cesium hexafluoroniobate (CsNbF6) (No. 166) was studied in HSE06, where its E_form equals -3.30 eV/atom.
VAu (Pmma) was studied in PBEsol+DMFT, where its maximum long-time d-shell magnetic moment in the paramagnetic phase equals 0.806 Bohr magnetons, its maximum instantaneous local moment of a d shell equals 2.130 Bohr magnetons and its QP mass enhancement equals 1.774.
Zr2Pt2S2Te5Se (Cm) was studied in HSE06, where its theoretical band gap E_g equals 0.00 eV.
BaMg2As2 (No. 70) was studied in HSE06 (remark: doubtful: it includes the strain energy of another functional's geometry), where its E − E(I4/mmm) equals 28.76 meV/atom.
Pt2Zn2Ga (No. 164) was studied in PBEsol, where its C33 equals 245.0 GPa, its C44 equals 27.48 GPa, its Drude plasma energy ħω_p averaged over directions equals 6.751 eV, its Drude ħω_p (ab-plane component) equals 7.140 eV, its c-axis Drude plasma frequency equals 5.895 eV and its mean ρ_0 × λ over crystal directions equals 9.223 10⁻¹⁶ Ω m².
Cu2Hg2In2TeS5 (No. 1) was studied in r2SCAN, where its volume per atom equals 24.2 Å³ per atom.
Within r2SCAN+rVV10, VNi2 (No. 63) is found to have a magnetization M of 0.21 μB/atom.
Within HSE06, Mn6InGaC2 (Fm-3m) is found to have a volume per atom of 14.7 Å³ per atom.